[rev-vdW-DF2//r2SCAN+rVV10] Br/Si(001)-(2×1), reaction H2(g) + Br* → H* + HBr(g) (exchange with a surface group; the two bonds swap partners) at a surface Si atom, 2.36 nm² cell (remark: not checked against measurements): adsorption energy before reaction (negative if bound) = -0.04 eV, reaction energy (from the separated reactants to the separated products) = 0.76 eV, reaction energy (from the separated reactants to the adsorbed products, before desorption) = 0.60 eV, desorption energy of the gaseous product = 0.16 eV
[RPBE//r2SCAN+rVV10] amorphous SiO2 with 1.4 free OH per nm², ligand transfer O* + SF4 → O-SF3* + F*, which hands F to a top Si atom (originally bonded to 4 O), 1.45 nm² cell (remark: not checked against measurements; one patch of a glass that a learned potential made; the site is in a strained three-membered ring; the surface is metastable, as it has a lower form): adsorption energy before reaction (negative if bound) = 0.18 eV